Computed values

crystal; symmetry; functional; result
strontium-intercalated graphite (SrC6); -; DFT-r2SCAN; "mean atoms-in-molecules (AIM) basin volume for Sr 24.9 Å³; mean atoms-in-molecules (AIM) basin volume for C 9.1 Å³"
Cd3Sc; P6_3/mmc; DFT-r2SCAN; "mean atoms-in-molecules (AIM) basin volume for Sc 13.0 Å³; mean atoms-in-molecules (AIM) basin volume for Cd 23.8 Å³"
MoCr2Sr3O9; P-3m1; r²SCAN+U; "mean atoms-in-molecules (AIM) basin volume for Sr 15.4 Å³; mean atoms-in-molecules (AIM) basin volume for Cr 7.3 Å³; mean atoms-in-molecules (AIM) basin volume for Mo 8.2 Å³; mean atoms-in-molecules (AIM) basin volume for O 12.1 Å³"
Sc4PNS2; P2/m; DFT-r2SCAN; "mean atoms-in-molecules (AIM) basin volume for Sc 10.2 Å³; mean atoms-in-molecules (AIM) basin volume for P 24.6 Å³; mean atoms-in-molecules (AIM) basin volume for N 16.8 Å³; mean atoms-in-molecules (AIM) basin volume for S 24.3 Å³"